| crystal | space group | method | maximum local spin moment [Bohr magnetons] |
|---|---|---|---|
| tetragonal Eu2MnGe2O7 | P-42_1m | PBE+U | 6.740 |